Simulation summary

the reaction RhH(CO)4* → RhH(CO)3* + CO* on Rh(111) precovered with 6.0 NH per nm², 1.01 nm² cell; harmonic transition-state theory on r2SCAN+rVV10//rev-vdW-DF2 (remark: the same calculation in rev-vdW-DF2 missed its lab check on clean surfaces' barriers; a bond is so stretched that an adsorbate may be little more than its pieces; the layer rearranges into a higher form than its reference, and a lower one may exist; an adsorbed state may be short-lived; it may split as it lands; no saddle, as the path falls straight to the products; the slab's lower magnetic state isn't used; may be too fast, as any rise to the separated fragments isn't counted); 200 °C forward rate constant, log10(k/s⁻¹): 11.1; 300 °C forward rate constant, log10(k/s⁻¹): 11.4; 400 °C forward rate constant, log10(k/s⁻¹): 11.6
reaction Ir(MeCp)(cod)* → Ir(cyclo[CCH2CH2CHCHCH2CH2CH])(MeCp)* + H* on Ir(211) precovered with 7.7 CO per nm², 1.82 nm² cell, cod: 1,5-cyclooctadiene; harmonic transition-state theory on rev-vdW-DF2 (remark: this method missed its lab check on clean surfaces' barriers; may be too fast, as any rise to the separated fragments isn't counted); 200 °C forward rate constant, log10(k/s⁻¹): -0.3; 300 °C forward rate constant, log10(k/s⁻¹): 1.7; 400 °C forward rate constant, log10(k/s⁻¹): 3.0; base-10 logarithm of the reaction probability per incident gas molecule at 300 °C, if not blocked by the layer: -5.5
conversion of adsorbed AlH2 and adsorbed NiCl2 into adsorbed AlH2Cl and adsorbed NiCl on Al-terminated Ni2Al3(10-11); harmonic transition-state theory on r2SCAN+rVV10//rev-vdW-DF2 (remark: the same calculation in rev-vdW-DF2 missed its lab check on barriers); log10 of the forward rate coefficient in s⁻¹ per surface site at 200 °C, for unit coverages of the reactants: 3.9; log10 of the forward rate coefficient in s⁻¹ per surface site at 300 °C, for unit coverages of the reactants: 5.5; log10 of the forward rate coefficient in s⁻¹ per surface site at 400 °C, for unit coverages of the reactants: 6.6; log10 kb (s⁻¹ per site, unit coverages) at 300 °C: 5.6
elementary step SiCl2CH2CHCH2* → SiClCH2CHCH2* + Cl* at the Co/Si-terminated (110) surface of CoSi2; harmonic transition-state theory on rev-vdW-DF2 (remark: this method missed its lab check on barriers); 200 °C forward rate constant, log10(k/s⁻¹): 11.3; 300 °C forward rate constant, log10(k/s⁻¹): 11.6; 400 °C forward rate constant, log10(k/s⁻¹): 11.7
reaction Hf(N(CH3)2)(NH3)(Cp)* → Hf(N(CH3)2)(Cp)* + NH3* on Hf/N-terminated HfN(100); harmonic transition-state theory on RPBE//rev-vdW-DF2; 200 °C forward rate constant, log10(k/s⁻¹): 11.0; 300 °C forward rate constant, log10(k/s⁻¹): 11.4; 400 °C forward rate constant, log10(k/s⁻¹): 11.7; log10 kb (s⁻¹ per site, unit coverages) at 300 °C: 1.1
CHC(O)O* → CO2* + CH* on Pt(111); harmonic transition-state theory on r2SCAN+rVV10//rev-vdW-DF2 (remark: the same calculation in rev-vdW-DF2 missed its lab check on barriers); 200 °C forward rate constant, log10(k/s⁻¹): 6.8; 300 °C forward rate constant, log10(k/s⁻¹): 8.0; 400 °C forward rate constant, log10(k/s⁻¹): 8.9; log10 kb (s⁻¹ per site, unit coverages) at 300 °C: -4.3
step CHCHCHCHC* → CHCHC* + C2H2* on the (131) surface of C54-TiSi2 (a < b < c) with Si/Ti termination; harmonic transition-state theory on optB88-vdW//rev-vdW-DF2 (remark: the same calculation in rev-vdW-DF2 missed its lab check on barriers; the barrier may be too low, as DFT didn't follow the whole path); 200 °C forward rate constant, log10(k/s⁻¹): 1.1; 300 °C forward rate constant, log10(k/s⁻¹): 3.2; 400 °C forward rate constant, log10(k/s⁻¹): 4.7; log10 kb (s⁻¹ per site, unit coverages) at 300 °C: 1.8
the reaction Ru(Me-amd)2(CO)2* → Ru(Me-amd)2(CO)* + CO* on Al/Ru-terminated RuAl(110), Me-amd: N,N'-dimethylacetamidinate; harmonic transition-state theory on r2SCAN+rVV10//rev-vdW-DF2 (remark: the same calculation in rev-vdW-DF2 missed its lab check on barriers; the barrier may be too low, as DFT didn't follow the whole path; the slab's lower magnetic state isn't used); 200 °C forward rate constant, log10(k/s⁻¹): 11.3; 300 °C forward rate constant, log10(k/s⁻¹): 11.6; 400 °C forward rate constant, log10(k/s⁻¹): 11.9; log10 kb (s⁻¹ per site, unit coverages) at 300 °C: 5.2; base-10 logarithm of the reactive sticking coefficient at 300 °C: 0.0
reaction MoO2(acac)2* + O* → MoO2(acac)* + CH3C(O)2CHC(CH3)O* on Mo(111), acac: acetylacetonate; harmonic transition-state theory on rev-vdW-DF2 (remark: this method missed its lab check on barriers; the saddle is only one stage's, and another may be higher; the barrier may be too low, as DFT didn't follow the whole path; DFT didn't follow the whole path); log10 of the forward rate coefficient in s⁻¹ per surface site at 200 °C, for unit coverages of the reactants: -2.1; log10 of the forward rate coefficient in s⁻¹ per surface site at 300 °C, for unit coverages of the reactants: 0.5; log10 of the forward rate coefficient in s⁻¹ per surface site at 400 °C, for unit coverages of the reactants: 2.3
reaction Ti(CH3)Cl3* + Al* → Ti(CH3)Cl2* + AlCl* on Al-terminated Al3Ti(110) precovered with 17.1 Al per nm², simulation cell of 1.4 nm² in the surface plane; harmonic transition-state theory on rev-vdW-DF2 (remark: this method missed its lab check on clean surfaces' barriers; the surface itself rearranges; the layer rearranges into a higher form than its reference, and a lower one may exist; the program warned about an electronic state; the barrier may be too low, as DFT didn't follow the whole path; DFT didn't follow the whole path; may be too fast, as any rise to the separated fragments isn't counted); log10 of the forward rate coefficient in s⁻¹ per surface site at 200 °C, for unit coverages of the reactants: 11.3; log10 of the forward rate coefficient in s⁻¹ per surface site at 300 °C, for unit coverages of the reactants: 11.5; log10 of the forward rate coefficient in s⁻¹ per surface site at 400 °C, for unit coverages of the reactants: 11.6
the reaction Al(N(CH3)2)2(Cp)* → Al(N(CH3)2)(Cp)* + N(CH3)2* on Al/Cu-terminated θ-CuAl2(101); harmonic transition-state theory on RPBE//rev-vdW-DF2 (remark: the surface itself rearranges); 200 °C forward rate constant, log10(k/s⁻¹): 10.6; 300 °C forward rate constant, log10(k/s⁻¹): 11.1; 400 °C forward rate constant, log10(k/s⁻¹): 11.5
reaction SiH3CH3* → CH3* + SiH3* on Si-terminated MnP-type RhSi(011) (axes b < a < c) precovered with 10.1 F per nm², simulation cell of 1.58 nm² in the surface plane; harmonic transition-state theory on r2SCAN+rVV10//rev-vdW-DF2 (remark: the same calculation in rev-vdW-DF2 missed its lab check on clean surfaces' barriers; the surface itself rearranges; the layer rearranges into a lower form than its reference; the layer has a lower arrangement that the search missed; the saddle has no imaginary mode on a rigid slab; counts from the reactant's rearranged layer; the top may be too high, as its layer is in a higher form than the reactant's; may include a further rebuilding of the surface); 200 °C forward rate constant, log10(k/s⁻¹): -6.3; 300 °C forward rate constant, log10(k/s⁻¹): -3.2; 400 °C forward rate constant, log10(k/s⁻¹): -1.0